Computed values

Au2Co2Y5 [P-1] / DFT (r2SCAN) / DOS at the Fermi level 0.80 per eV per atom
Cs3P2Pt [C2/c] / r2SCAN+rVV10 / DOS at the Fermi level 0.13 per eV per atom
Bi3Y4 [I-43d] / r2SCAN+rVV10 / DOS at the Fermi level 0.30 per eV per atom
Ti2ZnSn [I4/mmm] / DFT (r2SCAN) / DOS at the Fermi level 0.69 per eV per atom
Au3Ga4IrY2 [P-4m2] / DFT (r2SCAN) / DOS at the Fermi level 0.43 per eV per atom
PtRh [R-3m] / DFT (r2SCAN) / DOS at the Fermi level 1.58 per eV per atom
FeMn3Ta2 [P63/mmc] / DFT (r2SCAN) / DOS at the Fermi level 0.72 per eV per atom
AgRh2S4 [Fd-3m] / DFT (r2SCAN) / DOS at the Fermi level 0.87 per eV per atom
AlGaLaY [F-43m] / DFT (r2SCAN) / DOS at the Fermi level 0.37 per eV per atom
Au7Sn3Y3 [P63/m] / DFT (r2SCAN) / DOS at the Fermi level 0.38 per eV per atom
Ag7Rh [Fm-3m] / DFT (r2SCAN) / DOS at the Fermi level 0.39 per eV per atom
BrCaEuP [R3m] / r2SCAN+rVV10 / DOS at the Fermi level 0.20 per eV per atom
Ta2WRh [P4/mmm] / DFT (r2SCAN) / DOS at the Fermi level 0.65 per eV per atom
Ba3CuGa3 [C2/m] / DFT (r2SCAN) / DOS at the Fermi level 0.57 per eV per atom
Ga4Pt3Sr2Zn [P-4m2] / DFT (r2SCAN) / DOS at the Fermi level 0.46 per eV per atom
Ti2Ni2IrPdAl2 [P-4m2] / DFT (r2SCAN) / DOS at the Fermi level 0.68 per eV per atom